Calculated properties

Within a mean-field microkinetic model on rev-vdW-DF2 (worse than guessing on published processes), thermal ALD of ruthenium films on Ru(10-11) from the cyclohexadiene complex Ru(chd)(CO)3 with O3 as the second reactant (doses: 10 Pa for 2 s then 100 Pa for 10 s, with 5 s purges, chd: 1,3-cyclohexadiene) (remark: this model missed its lab check; the precursor already loosens a ligand as it lands; the model has no sink for the precursor's carbon, so any that stays limits growth; saturation is unsure, as dense layers rebuild the surface; by-products leave only because the model's crowding weakens their binding; unlimited, CVD-like growth from an endless supply of gas, with solid C favoured) is found to have a net number of Ru atoms deposited per unit area per cycle at 300 °C of 110000 atoms/nm² and a net number of Ru atoms deposited per unit area per cycle at 400 °C of 75000 atoms/nm².